HISS run on near-interfacial O vacancy in the am-Al2O3/ZnO(11-20) heterostructure, 4.2 Å deep in the a-Al2O3 layer measured from interface 1, bonded to 3 Al (remark: one site in one model; one charge is only metastable; the same calculation in HSE06 missed its lab check) finished: transition level above valence band of ZnO (+1/0) = 4.22 eV